Within GGA-PBEsol, Ba2InSbSe5 [Cmc21, #36] (+2.25% uniaxial strain along [001], other dimensions held) is found to have an average nearest-neighbor distance ⟨dNN⟩ of 2.782 Å, a shortest In nearest-neighbour distance of 2.562 Å and a distance from indium to the furthest atom in its first coordination sphere of 2.669 Å.
AuCu3Sn4 [P2/m, #10] (-1.5% uniaxial strain along [100]) was studied in vdW-DF-cx, where its V/N equals 19.9 A^3/atom.
ordered BaZr0.5Ti0.5O3 [P4/mmm, #123] (-2% uniaxial strain along [001]) was studied in rigid-ion Morse (force field), where its V/N equals 13.6 A^3/atom.
Within GGA-PBEsol, Ba2F2ClI [P4mm, #99] (+1% uniaxial strain along [110], other dimensions held) (remark: without LO-TO splitting) is found to have a highest optical phonon frequency at Γ of 272 cm-1.
Sr2PH [P3m1, #156] was studied in PET-OMat-S (machine-learned potential), where its c44 equals 6.75 GPa, its ν_VRH equals 0.303, its polycrystalline longitudinal elastic wave velocity vl equals 3.725 km s⁻¹, its polycrystalline transverse sound velocity equals 1.980 km s⁻¹ and its Debye temperature from elastic constants equals 212.1 K.
CdSnS2 [I4/mcm] was studied in LAK, where its mean density of states in a window of roughly ±0.4 eV centred on EF equals 0.297 states/eV per atom.
Within DFT-LDA, Pb2FeI6 [Fm-3m] is found to have a V/N of 30.4 A^3/atom.
Within LDA (VWN), TiAg [Pm-3m] is found to have a mean density of states in a window of roughly ±0.2 eV centred on EF of 1.270 states/eV per atom, an average vF of 2.520 10⁵ m/s, a spin polarisation of the electronic states near the Fermi level of 1.03 % and a largest atomic spin magnetic moment of 0.629 μ_B.
Within rev-vdW-DF2, ScSb3Se3Te3 [R3m] is found to have a V/N of 29.7 A^3/atom.
Pb2SnHf3O9 [P-3m1, #164] was studied in r2SCAN+rVV10, where its electron effective mass m* equals 0.28 m0.
K2NaCl3 [P-3m1] (+1.5% biaxial strain in the (0001) plane) was studied in GGA-PBEsol, where its V/N equals 27.8 A^3/atom.
Within PET-OMat-S+D3(BJ) (machine-learned potential), MoSeTe [P-6m2, #187] (+1% biaxial strain in the (0001) plane) is found to have a strain-induced change in total energy of 2.382 meV atom⁻¹ and a mean biaxial stress (tension positive) of 1.706 GPa.
Zn2HfSnO6 [R3] (+1.6% biaxial strain in the (11-20) plane) was studied in GGA-PBE (remark: doubtful), where its hole conductivity effective mass (directional harmonic mean) equals 4.211 m0.
Within PBE+U, NaPVO4 [C2/c, #15] is found to have a magnetization M of 0.00 Bohr magnetons per atom.
Within GGA-PBE, Ga2Al2SiO8 [C2/m, #12] (+0.8% biaxial strain in the (001) plane) is found to have a distance from aluminum to the furthest atom in its first coordination sphere of 2.023 Å and a strain perpendicular to the (001) plane of -0.471 %.
CoSi2 (cobalt disilicide) [P4/mmm, #123] was studied in GGA-PBE (remark: doubtful), where its spin polarisation of the electronic states near the Fermi level equals -33.48 %.